* Sn4Ba (Cmcm): r²SCAN density 6.63 g/cm³, energy above competing phases 97 meV/atom, cohesive energy 3.34 eV/atom, states at Fermi level 0.49 per eV per atom
* Nb3BiS6 (P6322): r²SCAN density 5.40 g/cm³, cohesive energy 5.07 eV/atom